At the HSE06@PBE level, Ba2SrSeO6 (#148) (same cell size and shape as Ba2SrTeO6) shows a computed smallest direct gap of 3.900 eV.
At the HSE06@PBE level, LuBiAl2O6 (#123) shows a computed smallest direct gap of 4.333 eV.
According to rev-vdW-DF2, ScGaAl4N6 (Cm) (on the lattice of ScInAl4N6) has a computed smallest direct gap of 3.138 eV.
According to GFN1-xTB (tight binding), AlB4N5 (#160) has a computed smallest direct gap of 1.083 eV.
At the LDA level, CsRbMg2Br6 (P-6m2) shows a computed smallest direct gap of 3.740 eV.
According to r2SCAN, WMoTe4 (P-6m2) (-3% biaxial strain in the (0001) plane) has a computed smallest direct gap of 1.142 eV.
At the PBE level, ScGa2AlN4 (P3m1) (+1.2% biaxial strain in the (0001) plane) shows a computed smallest direct gap of 2.273 eV.
According to r2SCAN, SnSi7 (#215) has a computed smallest direct gap of 0.391 eV.
According to GW (G0W0@PBEsol), AlBNP (#156) has a computed smallest direct gap of 2.333 eV.
At the PBE0 level, LaScB2S6 (#148) shows a computed smallest direct gap of 3.890 eV.
At the RPBE+D4 level, Mg2ZnO3 (#164) (-1.2% [0001] uniaxial strain) shows a computed smallest direct gap of 3.287 eV.
At the revPBE level, silver(I) chloride (AgCl) (#186) shows a computed smallest direct gap of 1.310 eV. As measured, AgCl (phase not stated) has a smallest direct gap of 5.46 eV (4.2 K, exciton peak plus binding energy, optical absorption).
According to LDA, Ge2Bi2Te5 (R3m) has a computed smallest direct gap of 0.308 eV.
At the PBE level, Sr2TiSnO6 (#123) (+6.75% [110]/[001] shear strain) shows a computed smallest direct gap of 2.879 eV.
At the HSE06@PBE level, YGa2AlAs4 (Pm) shows a computed smallest direct gap of 1.472 eV.
According to revPBE, Pb3CdS4 (#47) (under biaxial strain of +2% in the (001) plane) has a computed smallest direct gap of 0.566 eV.